Computed values

monoclinic ScWB4 (scandium tungsten boride) (P2/m, No. 10), (1 0 -2) slab; DFT (r2SCAN); work function φ: 4.3 eV
tetragonal YTh2Sn2S3 (yttrium thorium tin sulfide) (I4/mmm, No. 139), (1 1 0) slab; r2SCAN+rVV10; work function φ: 3.2 eV
NiSc6N4 (I4/mmm), (110) surface, no spin; DFT (r2SCAN); work function φ: 2.9 eV
rhombohedral intermetallic Ca2Pd3Zn(20-25) surface (R-3m, No. 166); DFT (r2SCAN); work function φ: 3.1 eV
tetragonal intermetallic Pd5Zn2(0 0 1) surface (I4/mmm, No. 139); DFT (LDA); work function φ: 5.3 eV
tetragonal intermetallic Fe3Cu2Au3(1 0 3) surface (P4/mmm, No. 123); DFT (r2SCAN); work function φ: 4.6 eV
tetragonal SrRh2Si2 (strontium rhodium silicide) (I4/mmm, No. 139), (1 0 3) slab; DFT (r2SCAN); work function φ: 3.6 eV
Ca7LaPt2 (C2/m), (110) surface; DFT (r2SCAN); work function φ: 2.6 eV
tetragonal Ag4Au2InNbTi2(0 0 1) surface (P4/mmm, No. 123), alternate slab termination; DFT (r2SCAN); work function φ: 4.3 eV
tetragonal YBiTe (yttrium bismuth telluride) (P4/nmm, No. 129), (0 0 1) slab; r2SCAN+rVV10; work function φ: 5.4 eV
orthorhombic intermetallic Sm11Rh4Hg9(1 0 0) surface (Cmmm, No. 65); DFT (r2SCAN); work function φ: 2.8 eV
tetragonal intermetallic Ti3Mo5Rh2(1 1 0) surface (P4/mmm, No. 123); DFT (r2SCAN); work function φ: 4.4 eV
orthorhombic Tc3GaAl2Si3 (technetium gallium aluminum silicide) (Pmmn, No. 59), (0 0 1) slab; DFT (r2SCAN); work function φ: 3.4 eV
Ru2SiS4 (Fd-3m), (310) surface; DFT (r2SCAN); work function φ: 5.2 eV
tetragonal RbZn2Sb2 (rubidium zinc antimonide) (I4/mmm, No. 139), (1 0 5) slab; DFT (r2SCAN); work function φ: 3.7 eV
trigonal Bi2Sb (bismuth antimonide) (P-3m1, No. 164), (10-10) slab; r2SCAN+rVV10; work function φ: 4.2 eV
orthorhombic HfTiO (hafnium titanium oxide) (Cmmm, No. 65), (0 2 1) slab; DFT (r2SCAN); work function φ: 3.8 eV
hexagonal intermetallic CaAl3(10-12) surface (P63/mmc, No. 194); DFT (r2SCAN); work function φ: 3.3 eV
AuSbTe (C2/m), (001) surface; r2SCAN+rVV10; work function φ: 4.9 eV
trigonal intermetallic Ba3Pd2(0001) surface (P-3m1, No. 164); DFT (r2SCAN); work function φ: 2.3 eV
B2 AgMg(2 1 0) surface (Pm-3m, No. 221); DFT (r2SCAN); work function φ: 3.9 eV
tetragonal VW2Si6 (vanadium tungsten silicide) (I4/mmm, No. 139), (1 1 0) slab; DFT (r2SCAN); work function φ: 4.2 eV
monoclinic intermetallic Ca3Rh(0 0 1) surface (C2/m, No. 12); r2SCAN+rVV10; work function φ: 2.8 eV
orthorhombic ScVCoB6 (scandium vanadium cobalt boride) (Pmma, No. 51), (2 1 1) slab, treated as non-magnetic; DFT (r2SCAN); work function φ: 4.5 eV